Calculated properties

| Compound | Symmetry | System | Theory | Remark | Result |
|---|---|---|---|---|---|
| beta-ZrF4 (100) | - | reaction Zr* + F* + Hacac(g) → Zr(acac)* + HF(g) at a top Zr atom (originally bonded to 6 F), 1.54 nm² cell | RPBE//r2SCAN+rVV10 | not checked against measurements | reaction energy of the ligand's uptake 0.03 eV |
| amorphous indium gallium zinc oxide with an atomic ratio of In:Ga:Zn = 5:1:6 | - | Zn atom (bonded to 4 O at 1.94 to 2.02 Å) (the higher in coupling of 2 such), defect-free, quenched sample 2 | r2SCAN with semicore states | such values missed their lab check; a learned potential made the glass | ⁶⁷Zn quadrupole coupling constant (C_Q) 31.2 MHz |
| gaseous TiCpCl2 | - | name: dichloro(cyclopentadienyl)titanium | ωB97X-D3(BJ) | - | length of the shortest bond between central Ti and ligand C 2.312 Å; longest Ti–C distance from the central atom to a ligand 2.341 Å; Ti–Cl interatomic distance (central atom to ligand) 2.232 Å; Cl–Ti–Cl angle 115 degrees; minimum chlorine–titanium–cyclopentadienyl angle 121 degrees; maximum Cl–Ti–Cp angle 123 degrees |
| gas-phase reaction SnI3 → SnI2 + I | - | - | ωB97M-V//PBE0-D3(BJ) | - | bond dissociation enthalpy at 298 K 92.3 kJ/mol; Gibbs free energy change of the reaction at 298 K and 1 bar 55 kJ/mol; Gibbs free energy change of the reaction at 500 K and 1 bar 28 kJ/mol; Gibbs free energy change of the reaction at 700 K and 1 bar 1 kJ/mol |
| the gas-phase reaction Ta(OtBu)5 + NH3 → Ta(NH2)(OtBu)4 + tBuOH | - | - | r2SCAN-D4//PBE0-D3(BJ) | not checked against measurements; the saddle lies below the separated products; the barrier from the reactants' complex may be much higher | single-step enthalpy of the transition state relative to separated reactants at 298 K 10.7 kJ/mol |
| OH-terminated amorphous TiO2 (4.1 OH nm⁻²) | - | MoCl5 adsorbed, 1.46 nm² cell | transition-state theory on r2SCAN+rVV10 | not checked against measurements; includes a surface proton's move; one patch of a glass that a learned potential made | kB T² d ln k_des/dT for molecular desorption at 250 °C 1.40 eV; log10 A (s⁻¹), molecular desorption, 250 °C 18.3; lg(k_des/s⁻¹), molecular desorption, T = 150 °C 1.6; lg(k_des/s⁻¹), molecular desorption, T = 250 °C 4.8; lg(k_des/s⁻¹), molecular desorption, T = 350 °C 7.0; lg(k_des/s⁻¹), molecular desorption, T = 450 °C 8.5 |
| ceria (CeO2) | Fm-3m | interstitial Si, with the pure elements as reservoirs | rev-vdW-DF2 with HSE06 band edges | a lower state may be missing; an unsure finite-size correction; not checked against measurements | formation energy (EF = Eg/2) -1.59 eV; most stable charge state with the Fermi level at midgap 4 e |
| wurtzite GaN | P63mc | Cu on Ga's site, charge 0, spin 1, about Cs symmetry, nucleus: Ga with 4 N at 1.91 to 1.95 Å, 3.22 Å from the atom with the most spin, mean of 2 alike | r2SCAN on HSE06 geometries | the isotropic part lacks core polarization; in a test radical the isotropic part was over 25% off the all-electron value | isotropic hf interaction constant a of ⁶⁹Ga -11.7 MHz; Ga-69 dipolar hyperfine constant A_dip (A∥ = A_iso + 2A_dip) 0.65 MHz |
| gas-phase reaction e + SnCl4(PH3) → PH3⁺ + SnCl4 + 2e | - | - | ωB97M-V//ωB97X-D3(BJ) | not checked against measurements | thermochemical reaction threshold ΔE(0 K) 9.90 eV |
| the reaction CH2CCH* → CH2C* + CH* on Al/Rh-terminated RhAl(110) | - | - | r2SCAN+rVV10//rev-vdW-DF2 | the same calculation in rev-vdW-DF2 missed its lab check | forward barrier Ea,fwd, referenced to the adsorbed reactant 1.89 eV |
| InGaZnO4 quenched into the amorphous state at 3 K ps⁻¹ | - | O atom (of a hydroxyl; neighbours Ga at 1.87 Å (which has 4 O), Zn at 2.00 Å (4 O); H at 0.989 Å; 0.99 Å from the defect) at interstitial H (charge +1; as a hydroxyl; nearest metals Ga at 2.3 Å, Zn at 2.4 Å, Zn at 2.5 Å, Ga at 2.6 Å and Zn at 3.2 Å), 1 eV broadening, energy scale calibrated to ZnO's measured peak | LAK with a full core hole on r2SCAN geometries | not checked against measurements; a learned potential made the glass | peak absorption cross section at the oxygen K edge (1st peak out of 3) 1.17 Mb; absolute height of the 2nd of 3 peaks in the oxygen K-edge absorption spectrum 1.17 Mb; O K-edge XANES peak cross-section (peak 3 of 3) 0.41 Mb |
| a 6-atom Rh cluster on α-cristobalite SiO2(101) with 2.4 OSiMe3 and 2.4 OH per nm² | - | lowest form found, unreacted with the surface | DFT (PBEsol) | the same calculation in r2SCAN+rVV10 missed its lab check; an atom lies within the surface; may include a change of the surface itself; includes the cost of raising sunken adatoms to the surface; rests on an intact structure that is metastable against reacting with the surface | energy released per atom when isolated adatoms aggregate into the cluster (positive if exothermic) 1.45 eV; E_detach (one atom to an isolated adatom) 1.98 eV |